DFT results

According to DFT-r2SCAN, MnTiSb₂ (P3̄m1) has a formation energy of -0.41 eV/atom. At the r²SCAN+U level, VMnRb₂Cl₆ (Fm3̄m) shows a formation energy of -1.90 eV/atom. At the r²SCAN+rVV10 level, Re₂Hg₃O₈ (C2/m) (spin polarisation off) shows a formation energy of -1.26 eV/atom. At the DFT-PBEsol level, LuB₂C₂ (Pbam) shows a formation energy of -0.47 eV/atom. At the DFT-r2SCAN level, AgLi₃O₂ (Ibam) shows a formation energy of -1.47 eV/atom. According to r²SCAN+rVV10, Cd₂Mn₂RbP₃ (R3m) has a formation energy of -0.41 eV/atom. According to DFT-r2SCAN, Cu₄CaAs₂ (R3̄m) has a formation energy of -0.41 eV/atom. At the r²SCAN+U level, NbCoCl₆ (P312) shows a formation energy of -1.32 eV/atom. According to DFT-r2SCAN, CsP3O8 (P1) has a formation energy of -2.25 eV/atom. According to r²SCAN+rVV10, GaRh₂Ba (P6₃/mmc) has a formation energy of -0.47 eV/atom. At the DFT-PBE level, CuTe₂Cl (P2₁/c) shows a formation energy of -0.29 eV/atom. At the DFT-PBE level, Ta₂Hf₃Ni₂O₁₃ (Pm) shows a formation energy of -2.63 eV/atom. At the r²SCAN+rVV10 level, SiP (silicon monophosphide) (R3̄m) shows a formation energy of -0.17 eV/atom. As measured, SiP (Cmc21) has a formation enthalpy of -62 kJ/mol (298 K, relative to white phosphorus). According to DFT-r2SCAN, RhSrGe (Pnma) has a formation energy of -0.65 eV/atom. According to DFT-r2SCAN, Co₂RbAs₂ (I4/mmm) has a formation energy of -0.36 eV/atom. According to DFT-PBE, SnSc₃ (Pm3̄m) has a formation energy of -0.43 eV/atom.